DFT results

formula, space group, method, result
intermetallic VWAl, P3m1, r²SCAN, E_form -0.18 eV per atom
intermetallic Sr2Sn2Bi, P4/mbm, r2SCAN+rVV10, principal component of the electric field gradient at the strontium site 4.34 ×10²¹ V/m²; asymmetry parameter of the electric field gradient at Sr 0.75; magnitude of C_Q(Sr) 32.0 MHz; highest Sr NQR frequency 5.08 MHz; principal component of the electric field gradient at the tin site -17.8 ×10²¹ V/m²; asymmetry parameter of the electric field gradient at Sn 0.25
C11H10N2O5, P-1, r2SCAN+rVV10, electron effective mass m_e* at 16° from a 2.2 m_e; electron effective mass m* along a direction tilted 16° from the reciprocal axis b* 12 m_e; electron effective mass in a direction tilted 5 degrees from the perpendicular to the ab plane 27 m_e
V3B3C, Cmcm, r²SCAN, average Bader volume of V 8.1 Å^3; average Bader volume of B 8.2 Å^3; average Bader volume of C 10.7 Å^3
calcium copper gold silicide (Ca2CuAu4Si3), P-4m2, r²SCAN, wavelength at the reflectance minimum 560 nm; minimum reflectance of the dip 50 %
magnesium palladium telluride (MgPd6Te2), P-62m, r²SCAN, mean net atomic charge of Mg from Bader analysis 1.58 e; mean net atomic charge of Pd from Bader analysis -0.34 e; mean net atomic charge of Te from Bader analysis 0.24 e
intermetallic LaNiIn, P-62m, r²SCAN, product of resistivity and electron mean free path along the least favourable axis 22.9 ×10⁻¹⁶ Ω m²
barium iridium palladium germanide (Ba2IrPdGe), P4/nmm, r²SCAN, CIELAB lightness L* 69; a* 0.00; yellowness (b*) 5; C*_ab 5
intermetallic Zr2AgIn, I4/mmm, r²SCAN, K_0 98 GPa
cesium magnesium chloride (Cs2MgCl4), Pnma, r2SCAN+rVV10, K_0 15 GPa
silver gold antimonide (Ag2Au9Sb), P4/mmm, r²SCAN, E_form 0.00 eV per atom
C19H15N2P, P-1, r2SCAN+rVV10, average Bader volume of C 11.3 Å^3; average Bader volume of H 6.4 Å^3; average Bader volume of P 17.7 Å^3; average Bader volume of N 18.5 Å^3